Crystal; System; Method; Remark; Result
bare monoclinic HfO2(001); ordered monolayer of the amine C6H7N (R-NH2 → RNH2*, R = phenyl); optB88-vdW on rev-vdW-DF2 geometries; "this kind of calculation missed its lab check; at one density or more, includes a rearrangement of the surface"; most favorable packing density by energy per molecule (2.53 or 3.79) 2.53 molecules/nm²
(111) face of bare copper; ordered monolayer of the carboxylic acid C19H38O2 (R-COOH → RCOO* + ½ H2, R = octadecyl); rev-vdW-DF2; this kind of calculation missed its lab check; most favourable monolayer density in terms of energy per molecule (of 3.64, 4.55 and 5.21) 5.21 molecules/nm²
bare anatase TiO2(101); ordered monolayer of the alcohol C12H26O (R-OH → RO* + H*, R = dodecyl, H* on a surface anion); BEEF-vdW on rev-vdW-DF2 geometries; "this kind of calculation missed its lab check; at one density or more, protons moved, so the layer isn't quite the equation's product"; most favourable monolayer density in terms of energy per molecule (of 2.58, 3.45 and 5.17) 3.45 molecules/nm²
bare W(110); ordered monolayer of the sulfonic acid C10H5F17O3S (R-SO3H → RSO3* + ½ H2, R = 1H,1H,2H,2H-perfluorodecyl); BEEF-vdW on rev-vdW-DF2 geometries; this kind of calculation missed its lab check; most favourable monolayer density in terms of energy per molecule (of 2.36, 2.83 and 3.54) 2.83 molecules/nm²
(110) face of bare tantalum; ordered monolayer of the thiol C12H26S (R-SH → RS* + ½ H2, R = dodecyl); optB88-vdW on rev-vdW-DF2 geometries; this kind of calculation missed its lab check; most favourable monolayer density in terms of energy per molecule (of 3.72, 4.35 and 5.21) 3.72 molecules/nm²
α-quartz SiO2(0001) with 9.7 geminal silanols per nm²; ordered monolayer of the silanetriol C8H20O3Si (O-H* + R-Si(OH)3 → O-Si(OH)2R* + H2O, R = octyl); BEEF-vdW on rev-vdW-DF2 geometries; "this kind of calculation missed its lab check; the silanes aren't cross-linked"; most favorable packing density by energy per molecule (3.25 or 4.87) 4.87 molecules/nm²
hydroxylated α-Al2O3(0001) (15.3 bridging OH/nm²); ordered monolayer of the silanetriol C11H26O4Si (O-H* + R-Si(OH)3 → O-Si(OH)2R* + H2O, R = 11-hydroxyundecyl); rev-vdW-DF2; "this kind of calculation missed its lab check; the silanes aren't cross-linked"; most favorable packing density by energy per molecule (3.41 or 5.11) 3.41 molecules/nm²
(110) face of bare molybdenum; ordered monolayer of the phosphonic acid C8H19O3P (R-PO(OH)2 → RPO3H* + ½ H2, R = octyl); rev-vdW-DF2; this kind of calculation missed its lab check; most favourable monolayer density in terms of energy per molecule (of 3.58, 4.09 and 4.77) 4.77 molecules/nm²
bare TiN(100); ordered monolayer of the phosphonic acid C6H7O3P (R-PO(OH)2 → RPO3* + H2, R = phenyl); optB88-vdW on rev-vdW-DF2 geometries; this kind of calculation missed its lab check; most favourable monolayer density in terms of energy per molecule (of 3.2, 3.74 and 4.48) 3.20 molecules/nm²
clean Cu2O(111) surface; ordered monolayer of the carboxylic acid C13H23F3O2 (R-COOH → RCOO* + H*, R = 12,12,12-trifluorododecyl, H* on a surface anion); optB88-vdW on rev-vdW-DF2 geometries; "this kind of calculation missed its lab check; a non-stoichiometric surface may be more stable; at one density or more, protons moved, so the layer isn't quite the equation's product; at one density or more, includes a rearrangement of the surface"; most favorable packing density by energy per molecule (2.15 or 3.23) 3.23 molecules/nm²
(0001) face of bare cobalt; ordered monolayer of the thiol C4H10S (R-SH → RS* + ½ H2, R = butyl); optB88-vdW on rev-vdW-DF2 geometries; this kind of calculation missed its lab check; most favourable monolayer density in terms of energy per molecule (of 3.81, 4.76 and 5.44) 5.44 molecules/nm²
bare (-111) surface of the monoclinic polymorph of ZrO2; ordered monolayer of the phosphonic acid C11H25O3P (R-PO(OH)2 → RPO3H* + H*, R = undecyl, H* on a surface anion); optB88-vdW on rev-vdW-DF2 geometries; "this kind of calculation missed its lab check; at one density or more, a proton has passed between the heads, so the equation gives their average form; at one density or more, protons moved, so the layer isn't quite the equation's product"; most favorable packing density by energy per molecule (2.25 or 4.51) 2.25 molecules/nm²
(111)-oriented silicon passivated with one hydrogen atom on each topmost atom; ordered monolayer of the alkene C10H20 (Si-H* + R-CH=CH2 → Si-CH2CH2R*, R = octyl); r2SCAN+rVV10 on rev-vdW-DF2 geometries; this kind of calculation missed its lab check; most favourable monolayer density in terms of energy per molecule (of 3.13, 3.91 and 5.21) 3.91 molecules/nm²
(111) face of bare gold; ordered monolayer of the phosphonic acid C12H27O3P (R-PO(OH)2 → RPO3* + H2, R = dodecyl); BEEF-vdW on rev-vdW-DF2 geometries; "this kind of calculation missed its lab check; without the herringbone reconstruction"; most favourable monolayer density in terms of energy per molecule (of 3.43, 3.92 and 4.58) 3.43 molecules/nm²
(111) face of bare silver; ordered monolayer of the phosphonic acid C8H19O3P (R-PO(OH)2 → RPO3H* + ½ H2, R = octyl); rev-vdW-DF2; this kind of calculation missed its lab check; most favourable monolayer density in terms of energy per molecule (of 3.47, 3.97 and 4.63) 3.97 molecules/nm²
bare (001) surface of the monoclinic polymorph of WO3; ordered monolayer of the carboxylic acid C13H10O2 (R-COOH → RCOO* + H*, R = biphenyl-4-yl, H* on a surface anion); optB88-vdW on rev-vdW-DF2 geometries; "this kind of calculation missed its lab check; at one density or more, protons moved, so the layer isn't quite the equation's product"; most favorable packing density by energy per molecule (1.84 or 3.69) 3.69 molecules/nm²
(0001) face of bare ruthenium; ordered monolayer of the thiol C7H8S (R-SH → RS* + ½ H2, R = benzyl); optB88-vdW on rev-vdW-DF2 geometries; this kind of calculation missed its lab check; most favourable monolayer density in terms of energy per molecule (of 3.17, 3.97 and 4.54) 3.17 molecules/nm²
β-phase Si3N4(0001) (areal densities: OH 6.0 nm⁻², NH 6.0 nm⁻²); ordered monolayer of the silanetriol C8H20O3Si (O-H* + R-Si(OH)3 → O-Si(OH)2R* + H2O, R = octyl); optB88-vdW on rev-vdW-DF2 geometries; "this kind of calculation missed its lab check; the silanes aren't cross-linked"; most favorable packing density by energy per molecule (2 or 4) 2.00 molecules/nm²